Computed values

According to r2SCAN meta-GGA, PrH₂ [Fm3̄m, no. 225] has a heat of formation of -0.7 eV per atom. Measurements on PrH2 (Fm-3m) find a formation enthalpy of -200 kJ/mol (single crystal, 298 K).
At the r2SCAN meta-GGA level, K [P6₃/mmc, no. 194] shows a heat of formation of 0.0 eV per atom.
At the r2SCAN meta-GGA level, CdCuNb₈ [P4mm, no. 99] shows a heat of formation of 0.1 eV per atom.
According to r2SCAN meta-GGA, Cs4Pt3S5 [R-3c] has a heat of formation of -1.0 eV per atom.
At the r2SCAN meta-GGA level, BeCoB [P6̄2m, no. 189] shows a heat of formation of -0.2 eV per atom.
At the r²SCAN+rVV10 level, NOF₆B [P1, no. 1] shows a heat of formation of -1.7 eV per atom.
At the HSE06 hybrid DFT level, anti-bixbyite Cd₃N₂ (nonmagnetic calculation) shows a heat of formation of 0.6 eV per atom. When Cd3N2 (Ia-3) is measured, the formation enthalpy is 39.8 kcal/mol (298 K).
At the r²SCAN+rVV10 level, Nb₂Zr₂C₃Cl₂ [P3̄m1, no. 164] shows a heat of formation of -1.2 eV per atom.